Simulation summary

rev-vdW-DF2 run on the reaction Al(CH3)3* → Al(CH3)2* + CH3* on Al/Rh-terminated RhAl(110) precovered with 7.9 CH3 per nm², 1.01 nm² cell (remark: this method missed its lab check on clean surfaces' barriers; the barrier may be too high, as the path starts above the reactants' lowest state) finished: reverse reaction barrier with respect to separately adsorbed products = 0.36 eV, ETS − E(gas-phase reactant) = 1.02 eV
rev-vdW-DF2 run on the reaction SiHCl3* → SiHCl2* + Cl* on Ni-terminated δ-Ni2Si(100) (axes b < a < c) precovered with 2.9 PF3 per nm², 1.05 nm² cell (remark: this method missed its lab check on clean surfaces' barriers; the layer rearranges into a higher form than its reference, and a lower one may exist) finished: reverse reaction barrier with respect to separately adsorbed products = 1.16 eV, ETS − E(gas-phase reactant) = -0.79 eV, transition-state energy relative to that on the clean surface, both referenced to the gas phase = 0.53 eV
optB88-vdW//rev-vdW-DF2 run on the reaction SiH2Cl2* → SiHCl2* + H* on Co/Si-terminated CoSi(100) precovered with 8.5 Cl per nm², 1.17 nm² cell (remark: the same calculation in rev-vdW-DF2 missed its lab check on clean surfaces' barriers; the surface itself rearranges; getting through the layer probably has a higher barrier; the top lies below the separated reactants or products) finished: reverse reaction barrier with respect to separately adsorbed products = -0.04 eV
optB88-vdW//rev-vdW-DF2 run on reaction TaCl* → Ta* + Cl* on Si-terminated TaSi2(10-12) precovered with 5.2 Cl per nm², simulation cell of 1.53 nm² in the surface plane (remark: the same calculation in rev-vdW-DF2 missed its lab check on clean surfaces' barriers; the surface itself rearranges; the barrier may be too high, as the path starts above the reactants' lowest state; the saddle has no imaginary mode on a rigid slab; the layer rearranges into a higher form than its reference, and a lower one may exist; the barrier may be too low, as DFT didn't follow the whole path) finished: reverse reaction barrier with respect to separately adsorbed products = 2.02 eV
optB88-vdW//rev-vdW-DF2 run on reaction Si2H6* → SiH3SiH2* + H* on Rh(211) precovered with 1.7 hfac per nm², 1.78 nm² cell, hfac: hexafluoroacetylacetonate (remark: the same calculation in rev-vdW-DF2 missed its lab check on clean surfaces' barriers; the layer rearranges into a higher form than its reference, and a lower one may exist; an adsorbate has partly split; an adsorbed state may be short-lived; the layer has a lower arrangement that the search missed; the search may have missed a lower arrangement of the layer; the saddle is mainly another motion than the bond's breaking) finished: reverse reaction barrier with respect to separately adsorbed products = 2.87 eV
optB88-vdW//rev-vdW-DF2 run on splitting of surface-bound WOF into adsorbed WF and one oxygen adatom on the silicon-terminated (112) face of tetragonal WSi2 precovered with 9.6 fluorine atoms per square nanometer, simulation cell of 1.24 nm² in the surface plane (remark: the same calculation in rev-vdW-DF2 missed its lab check on clean surfaces' barriers; the surface itself rearranges; the barrier may be too high, as the path starts above the reactants' lowest state; may include a further rebuilding of the surface) finished: reverse reaction barrier with respect to separately adsorbed products = 1.42 eV
RPBE//rev-vdW-DF2 run on elementary step Al(CH3)3* ⟶ Al(CH3)2* + CH3* on Al3Ta(110) (Al termination) precovered with 8.6 CH3O/nm², simulation cell of 1.4 nm² in the surface plane (remark: the surface itself rearranges; the layer rearranges into a higher form than its reference, and a lower one may exist; an adsorbed state may be short-lived; the layer has a lower arrangement that the search missed; the saddle has no imaginary mode on a rigid slab; getting through the layer probably has a higher barrier) finished: reverse reaction barrier with respect to separately adsorbed products = 3.05 eV
r2SCAN+rVV10//rev-vdW-DF2 run on reaction SiH2I2* → SiH2I* + I* on Si-terminated NbSi2(10-12) precovered with 7.8 CH3O per nm², simulation cell of 1.53 nm² in the surface plane (remark: the same calculation in rev-vdW-DF2 missed its lab check on clean surfaces' barriers; the surface itself rearranges; the layer rearranges into a higher form than its reference, and a lower one may exist; an adsorbed state may be short-lived; the saddle has no imaginary mode on a rigid slab) finished: reverse reaction barrier with respect to separately adsorbed products = 2.02 eV
rev-vdW-DF2 run on the reaction Si3H8* → SiH3SiH2* + SiH3* on Ni/Si-terminated NiSi(111) precovered with 2.6 PF3 per nm², 1.16 nm² cell (remark: this method missed its lab check on clean surfaces' barriers; the layer rearranges into a higher form than its reference, and a lower one may exist; a lower path, on which other bonds change too, may exist) finished: reverse reaction barrier with respect to separately adsorbed products = 2.38 eV, ETS − E(gas-phase reactant) = 0.54 eV, transition-state energy relative to that on the clean surface, both referenced to the gas phase = 0.61 eV
rev-vdW-DF2 run on the reaction SiH2I2* → SiH2I* + I* on Si-terminated C54-TiSi2(111) precovered with 5.9 I per nm², 1.36 nm² cell (remark: this method missed its lab check on clean surfaces' barriers; the surface itself rearranges; the layer has a lower arrangement that the search missed) finished: reverse reaction barrier with respect to separately adsorbed products = 1.33 eV
rev-vdW-DF2 run on surface reaction H2O(ads) → OH(ads) + H(ads) on Cp-covered Ir(111) (1.9 Cp nm⁻²), simulation cell of 1.61 nm² in the surface plane (remark: this method missed its lab check on clean surfaces' barriers; the layer has a lower arrangement that the search missed; counts from the reactant's rearranged layer; the top may be too high, as its layer is in a higher form than the reactant's) finished: reverse reaction barrier with respect to separately adsorbed products = 0.76 eV, ETS − E(gas-phase reactant) = 0.35 eV